DFT results

crystal; symmetry; functional; polycrystalline shear modulus in the Voigt-Reuss-Hill approximation [GPa]; VRH-averaged elastic modulus E [GPa]; C11 [GPa]; C12 [GPa]; C13 [GPa]; C33 [GPa]
Au₂CuSbS₄; I4̄2m, no. 121; PET-OMAD-S (machine-learned potential); 4.54; 13.35; 76.18; 71.77; 72.65; 90.27
In₂Al₂AsBi₃; P4̄m2, no. 115; PET-OMAD-S (machine-learned potential); 18.00; 47.37; 67.17; 25.04; 35.70; 58.32